Q: What does r²SCAN give for the 10 O atoms (those within 4 Å of the defect) at an O vacancy holding one H (charge +1; as H on metal; the missing O was bonded to 1 In and 2 Zn; nearest metals In at 1.9 Å, Zn at 2.2 Å, Zn at 2.3 Å, Zn at 3.3 Å and In at 4.1 Å) in low-density non-crystalline InGaZnO4 (mass density 5.24 g/cm³) (remark: not checked against measurements; a learned potential made the glass; includes a lasting rearrangement of the glass; without the cell's charged background, about 0.2 eV higher per unit of positive charge)?
A: The mean O 1s binding energy shift in the initial-state approximation, relative to the same atoms without the defect is 0.16 eV.

Q: What does r²SCAN give for the 12 O atoms (those within 4 Å of the defect) at an O vacancy holding one H (charge +1; as H on metal; the missing O was bonded to 1 In, 1 Ga and 1 Zn; nearest metals Ga at 1.8 Å, In at 2.3 Å, Zn at 2.6 Å, Ga at 3.3 Å and Zn at 3.5 Å) in In-Ga-Zn oxide (amorphous, 2:1:1 metal atomic ratio) (remark: not checked against measurements; a learned potential made the glass; without the cell's charged background, about 0.2 eV higher per unit of positive charge)?
A: The mean O 1s binding energy shift in the initial-state approximation, relative to the same atoms without the defect is 0.16 eV.